First-principles data

Yb$_2$H$_3$Br (P$\bar{3}$m1) | EV93 | average electron effective mass 0.43 m₀
GaZnAu$_4$Ce (I$\bar{4}$m2) | PET-OMat-S (machine-learned potential) | atomic volume 19.8 Å³ per atom
LaSO (Cmce) | r2SCAN | absorption edge at α = 10 μm⁻¹ 3.717 eV | R at 589 nm 18.05 % | real part of the complex refractive index at 589 nm 2.478 | extinction coefficient k at 589 nm 0.000 | real part of the complex refractive index at 193 nm 2.278 | extinction coefficient k at 193 nm 1.223
C$_7$Br$_9$N (Fdd2) | vdW-DF-cx (remark: doubtful: it includes the strain energy of another functional's geometry) | formation energy 0.04 eV per atom
ordered In$_{0.5}$Ga$_{0.5}$S (P3m1) | r2SCAN+D3(BJ) | atomic volume 23.8 Å³ per atom
Zr2Se3Te (C2/m), +1.5% uniaxial strain along [010] | HSE06+D3 | atomic volume 27.8 Å³ per atom
C$_8$H$_5$ClN$_4$ (P$\bar{1}$), under 3 GPa | rVV10 | lowest optical phonon frequency at Γ (imaginary shown as negative) 38.78 1/cm
VK$_2$FCl$_4$ (P4/mmm) | PBEsol | density of electronic states g(E) within roughly 0.2 eV on either side of the Fermi level 0.526 states/eV per atom | spin polarization ratio near the Fermi energy 100 % | largest local magnetic moment (spin contribution) 1.771 Bohr magnetons
Pt$_6$WCr (P$\bar{6}$m2) | HISS | computed band gap E$_g$ 0.00 eV
Cs2K2HfSe4 (C222) | HSE06 | computed band gap E$_g$ 3.17 eV
Pt$_7$Co$_2$ (P$\bar{3}$1m) | MACE-MPA-0 (machine-learned potential) | atomic volume 14.9 Å³ per atom
MgCd3ZnS3Se2 (P1), P1 order with 45% unlike pairs | r2SCAN | formation energy -0.97 eV per atom
Al$_2$YLaO$_6$ (Imm2), uniaxially strained by -1.6% along [100] | PET-OMat-S (machine-learned potential) | atomic volume 10.7 Å³ per atom
PSeF$_3$ (Pmn2$_1$), under 8 GPa | HSE06+D3 | computed band gap E$_g$ 4.77 eV
Ag$_3$ZnTi$_4$Zr$_4$ (I4mm) | PBEsol | density of electronic states g(E) within roughly 0.4 eV on either side of the Fermi level 0.917 states/eV per atom
4H-germanium, uniaxially strained by +3% along [0001] | SOGGA | E$_{strain}$ 7.877 meV per atom | tension-positive uniaxial stress 3.960 GPa